Compound & Case & Theory & Remark & Mean cation Bader charge in cation plane 1 [e] & Mean cation Bader charge in cation plane 2 [e] & Mean cation Bader charge in cation plane 3 [e] & Mean cation Bader charge in cation plane 4 [e] & Mean cation Bader charge in cation plane 5 [e] & Mean cation Bader charge in cation plane 6 [e] \\
\hline
capacitor stack at 0 V (film: wurtzite Ga0.67Sc0.33N (0001), both electrodes: B-terminated TiB2 (0001)) & 8 cation planes thick, ordered alloy with zigzag chains of the rarer cation, AlB2-type TiB2 strained to fit the film, single domain, planes counted from the interface that the polarization points away from & r2SCAN+rVV10 & not checked against measurements; the electrode is strained by up to 5.3%; an electrode reconstructed; an interface reacted & 1.30 & 1.70 & 1.69 & 1.69 & 1.69 & 1.69 \\
short-circuited TiN(111)/Pca2_1-Hf0.5Zr0.5O2(001)/TiN(111) heterostructure with each electrode terminated by its Ti plane & 8 cation planes thick, ordered alloy, rock-salt TiN strained to fit the film, single domain, polarization counted from cubic fluorite, with Ge in place of all the outermost cations at its top interface, polarized away from the top interface, planes counted from the interface that the polarization points away from & r2SCAN+rVV10 & not checked against measurements; an interface reacted; the film became distorted at an interface & 1.36 & 2.68 & 2.67 & 2.67 & 2.67 & 2.65 \\
RhAl(110)/wz-AlN(0001)/RhAl(110) stack in short circuit & 8 cation planes thick, CsCl-type RhAl strained to fit the film, abrupt single-domain model, polarized from bottom to top, with one N vacancy in the outermost layer at the top interface, one per 83 Å², neutral cell, planes counted from the interface that the polarization points away from & r2SCAN+rVV10 & not checked against measurements; the electrode is strained by up to 6.4% & 2.39 & 2.40 & 2.40 & 2.40 & 2.40 & 2.40 \\
(0001)-oriented wurtzite Al0.67Sc0.33N between shorted (110)-oriented tungsten electrodes & 8 cation planes thick, ordered alloy with zigzag chains of the rarer cation, bcc W strained to fit the film, abrupt single-domain model, with 1 N added for each outermost cation at its top interface, polarized away from the top interface, planes counted from the interface that the polarization points away from & r2SCAN+rVV10 & not checked against measurements; an electrode reconstructed & 2.22 & 2.23 & 2.23 & 2.23 & 2.23 & 2.23 \\
MFM capacitor at 0 V (ferroelectric: Pca21 Hf0.5Zr0.5O2 (111), both electrodes: Pt (111)) & 6 cation planes thick, ordered alloy, fcc Pt strained to fit the film, abrupt single-domain model, polarization counted from cubic fluorite, with Nb in place of all the outermost cations and 1/2 O added for each outermost cation at its top interface, polarized toward the top interface, planes counted from the interface that the polarization points away from & r2SCAN+rVV10 & not checked against measurements; an electrode reconstructed; the film became distorted at an interface & 2.62 & 2.67 & 2.67 & 2.68 & 2.66 & 2.70 \\
a shorted capacitor of polar (Pca21) Hf0.5Zr0.5O2 (111) between Ir(111) electrodes & 6 cation planes thick, ordered alloy, fcc Ir strained to fit the film, abrupt single-domain model, polarization counted from cubic fluorite, with 1/2 F added for each outermost cation at its top interface, polarized toward the top interface, planes counted from the interface that the polarization points away from & r2SCAN+rVV10 & not checked against measurements & 2.61 & 2.67 & 2.67 & 2.67 & 2.67 & 2.60 \\